crystal & symmetry & case & functional & result \\
\hline
MoHfSi (001) & Pnma & t$_{film}$ = 16.3 Å & PBEsol & E$_{surf}$ 2.66 J m⁻² \\
NbTaCN (11$\bar{2}$0) & R3m & t$_{film}$ = 9.4 Å & PBEsol & average distance from each atom to its closest neighbor 2.100 Å; height difference between the highest and lowest nuclei in the film 7.787 Å; minimum interatomic distance 2.030 Å \\